Within PET-OMAD-S (machine-learned potential), GaAlPSb (P3m1) (+3% biaxial strain in the (0001) plane, other dimensions held) is found to have an energy relative to the unstrained structure of 17.65 meV per atom and an average in-plane normal stress (+ tensile, − compressive) of 3.650 GPa.
Within MACE-MPA-0 (machine-learned potential), Cr6CdGe (Pm-3) (+1.6% biaxial strain in the (001) plane, other dimensions held) is found to have an energy relative to the unstrained structure of 7.742 meV per atom and an average in-plane normal stress (+ tensile, − compressive) of 5.649 GPa.
A sheet of TiSnTaS6 (titanium tin tantalum sulfide) (+2.4% biaxial strain in its plane) was studied in PET-MAD-S 1.6 (machine-learned potential), where its energy relative to the unstrained structure equals 9.535 meV per atom and its average in-plane stress σ_2D (+ tensile, − compressive) equals 1.571 N/m.
CdHgZnTe3 (cadmium mercury zinc telluride) (Imm2) (-1.5% biaxial strain in the (001) plane) was studied in CHGNet 0.3.0 (machine-learned potential), where its energy relative to the unstrained structure equals 0.473 meV per atom and its average in-plane normal stress (+ tensile, − compressive) equals -0.136 GPa.
Within DFT-PBEsol, W3MoO12 (tungsten molybdenum oxide) (Pmm2) (+0.75% biaxial strain in the (100) plane) is found to have an energy relative to the unstrained structure of 0.980 meV per atom and an average in-plane normal stress (+ tensile, − compressive) of 1.735 GPa.
Within CHGNet 0.3.0+D3(BJ) (machine-learned potential), In5Sc3N8 (indium scandium nitride) (Cmm2) (-1.5% biaxial strain in the (010) plane) is found to have an energy relative to the unstrained structure of 2.448 meV per atom and an average in-plane normal stress (+ tensile, − compressive) of -1.588 GPa.
Within MACE-MPA-0+D3(BJ) (machine-learned potential), Mg3CdO4 (magnesium cadmium oxide) (Pm-3m) (-1% biaxial strain in the (111) plane) is found to have an energy relative to the unstrained structure of 2.103 meV per atom and an average in-plane normal stress (+ tensile, − compressive) of -3.226 GPa.
Within MACE-MPA-0 (machine-learned potential), lead titanate (Amm2) (-3% biaxial strain in the (100) plane) is found to have an energy relative to the unstrained structure of 10.39 meV per atom and an average in-plane normal stress (+ tensile, − compressive) of -4.817 GPa.
A sheet of HfZrSn2Se8 (+2.4% uniaxial strain in its plane, at right angles to a shortest lattice vector) was studied in MACE-MPA-0 (machine-learned potential), where its energy relative to the unstrained structure equals 3.530 meV per atom and its uniaxial stress (tension positive) equals 1.076 N/m.
Within PET-MAD-S 1.6 (machine-learned potential), dinickel silicide (Pnma) (+3% biaxial strain in the (001) plane, other dimensions held) is found to have an energy relative to the unstrained structure of 21.51 meV per atom and an average in-plane normal stress (+ tensile, − compressive) of 9.962 GPa.
Within DFT (LDA), Co4GeSi3 (R3) (+2% uniaxial strain along [11-20], other dimensions held) is found to have an energy relative to the unstrained structure of 4.905 meV per atom and an axial stress under uniaxial loading (tensile positive) of 7.199 GPa.
Within PET-OMat-S (machine-learned potential), Y3Sc3FeSb2 (Amm2) (+2% uniaxial strain along [010]) is found to have an energy relative to the unstrained structure of 1.725 meV per atom and an axial stress under uniaxial loading (tensile positive) of 1.169 GPa.
Within PBE+D3(BJ), W4Se5Te3 (P3m1) (+1.5% biaxial strain in the (0001) plane) is found to have an energy relative to the unstrained structure of 5.731 meV per atom and an average in-plane normal stress (+ tensile, − compressive) of 2.802 GPa.
ReMoO6 (rhenium molybdenum oxide) (P4/mmm) (+2.4% biaxial strain in the (001) plane) was studied in DFT-PBEsol (remark: doubtful), where its energy relative to the unstrained structure equals 28.76 meV per atom.
K2NiF4-type strontium orthostannate (I4/mmm) (+0.8% biaxial strain in the (110) plane) was studied in rigid-ion Morse (force field), where its energy relative to the unstrained structure equals 1.263 meV per atom and its average in-plane normal stress (+ tensile, − compressive) equals 1.660 GPa.
NiAs-type chromium antimonide (+1.2% biaxial strain in the (10-10) plane) was studied in PET-OMat-S (machine-learned potential), where its energy relative to the unstrained structure equals 2.204 meV per atom and its average in-plane normal stress (+ tensile, − compressive) equals 1.444 GPa.